First-principles data

## CdPbSn2S3Se (Pm)
GGA-PBEsol results
average Cd-site bond length (3 nearest neighbors): 2.676 Å

## Nb2V2Au3 (P3m1)
r²SCAN results
remark: not the ground state; doubtful: the cell and its end members may not have kept one structure
enthalpy of mixing ΔH_mix from the P6/mmm end members Nb4Au3 and V4Au3: -36.75 meV/atom

## gadolinium vanadate (#125), uniaxially strained by -3% along [110]
GGA-PBEsol results
total magnetic moment per atom: 1.17 μB/atom

## Ti3O (R-3c)
PBEsol+DMFT results
maximum long-time d-shell magnetic moment in the paramagnetic phase: 0.116 Bohr magnetons
maximum equal-time d-shell moment: 1.623 Bohr magnetons
quasiparticle mass enhancement: 1.247

## BaSnN2 (#122)
PBEsol+D3(BJ) results
me*: 0.28 mₑ

## tin ditelluride (#164)
HSE12 results
theoretical band gap Eg: 0.00 eV

## TiNbCr4 (F-43m)
GGA-PBEsol results
remark: without LO-TO splitting
highest phonon wavenumber at q = 0 (without LO–TO splitting): 426 cm⁻¹

## ordered SnS0.75Se0.25 (#47)
PET-OMat-S (machine-learned potential) results
largest normal-mode wavenumber at the simulation cell's Brillouin-zone center: 201.1 cm⁻¹